Calculated properties

According to DFT-PBE, SrMg2CaH8 (P-3m1) has a heat of formation of -0.2 eV atom⁻¹.
At the DFT-PBE level, ordered Ta0.5Nb0.5P (Imm2) shows a heat of formation of -1.0 eV atom⁻¹.